Calculated properties

bare Si(001) slab with the (2×1) reconstruction, gain peak (mostly the antisymmetric C-H stretch of CH3 bonded to Si) in the infrared difference spectrum (after less before, reacting groups only, field normal to the surface, 20 cm-1 line width) of the step SiH3CH3(g) → SiH2CH3* + H* (at the two atoms of one dimer (bare Si and bare Si)), in-plane cell area of 2.4 nm²
functional: r2SCAN+rVV10
remark: not checked against measurements; this method's intensities are noisy on Si and Ge, and weak ones by twofold or more; the product may have lower forms
increase in IIR per cell, reported as one line of the same peak amplitude: 4.4 km/mol